First-principles data

In3GaO6 in R-3, (11-20) surface, ending in In over O, from the bulk band edges; r2SCAN meta-GGA; ionization potential: 6.25 eV
CdZn3Se4 (001) in P-4m2, terminated by half a plane of Zn over Se, Zn, Se and Zn, from the bulk band edges; HSE06 hybrid DFT; ionization potential: 5.98 eV